formula & space group & method & result \\
\hline
Sc$_{3}$AlN$_{4}$ & I4/mmm, tetragonal & DFT (PBEsol) & a-axis lattice constant 4.410 angstrom; unit-cell parameter c 8.705 angstrom; ρ 4.274 g cm⁻³; average distance from each atom to its closest neighbor 2.147 angstrom; minimum interatomic distance 2.089 angstrom \\
Cd3SeS2 & Cmc21 & r2SCAN meta-GGA & a-axis lattice constant 12.68 angstrom; b-axis lattice constant 7.315 angstrom; unit-cell parameter c 6.875 angstrom; ρ 5.003 g cm⁻³; average distance from each atom to its closest neighbor 2.566 angstrom; minimum interatomic distance 2.548 angstrom \\
TaNbCo$_{3}$Ga & P-6m2, hexagonal & DFT (PBE) & a-axis lattice constant 4.906 angstrom; unit-cell parameter c 7.671 angstrom; ρ 10.81 g cm⁻³; average distance from each atom to its closest neighbor 2.500 angstrom; average distance d$_{avg}$ from Nb to the 16 nearest atoms 2.863 angstrom \\
Ta$_{3}$VO$_{8}$ & Cmmm, orthorhombic & DFT (PBE) & a-axis lattice constant 6.787 angstrom; b-axis lattice constant 6.874 angstrom; unit-cell parameter c 6.043 angstrom \\